Tm2CrB2 (space group Pnma, orthorhombic) | GGA-PBE | formation energy: 0.03 eV/atom
ordered Mg2Sn0.5Si0.5O4 (space group P3m1, trigonal), +1.5% uniaxial strain along [0001], other dimensions held | rigid-ion Morse (force field) | energy relative to the unstrained cell: 2.104 meV/atom | uniaxial stress, positive in tension: 3.809 GPa
NaNbO3 (space group R3c, rhombohedral) | GGA-PBE | formation energy: -2.50 eV/atom [experiment: NaNbO3 (Pbcm): formation enthalpy = -1315.9 kJ/mol (298 K)]
NbH5 (space group I4/m, tetragonal) | r²SCAN (remark: doubtful: it includes the strain energy of another functional's geometry) | formation energy: 0.59 eV/atom
Cd5HgTe6 (space group P-3m1, trigonal) | GGA-PBE (remark: doubtful: it includes the strain energy of another functional's geometry) | formation energy: -0.22 eV/atom
Hf2ZrGe3N8 (space group P1, triclinic) | MACE-MPA-0 (machine-learned potential) | shear modulus (Hill average): 49.36 GPa | Young's modulus (Hill average): 129.2 GPa | Poisson's ratio (Hill average): 0.309 | longitudinal speed of sound in a polycrystal: 4.961 km/s | transverse speed of sound in a polycrystal: 2.609 km/s | elastic Debye temperature: 372.0 K
Cd6S5Se (space group Cm), +1% biaxial strain in the (001) plane | GLLB-SC | calculated band gap: 2.20 eV
ordered Hf0.25Zr0.75O2 (space group P-4m2, tetragonal), -0.8% biaxial strain in the (001) plane | GGA-PBE | volume: 11.3 Å³/atom
K2SrH2Br2 (space group P4/mmm, tetragonal), at 4 GPa | HSE06@PBE | calculated band gap: 3.85 eV
cubic BaTiO3, -0.8% biaxial strain in the (001) plane | GGA-PBEsol | lowest optical phonon at the zone centre (negative if imaginary): -197.6 cm⁻¹
TaVN (space group P3m1, trigonal), on the lattice of TaNbN | GGA-PBE | density of states within about 0.2 eV of the Fermi level: 0.540 states/eV per atom | mean Fermi velocity: 4.092 10⁵ m/s | Drude plasma energy (mean over directions): 4.407 eV | Drude plasma energy (in the basal plane): 4.320 eV | Drude plasma energy (along c): 4.576 eV | resistivity times mean free path, ρλ (mean over directions): 11.65 10⁻¹⁶ Ω m²
MgZrO3 (space group Cm, monoclinic), -3.6% biaxial strain in the (001) plane | GLLB-SC (remark: doubtful) | electron effective mass: 1.67 m_e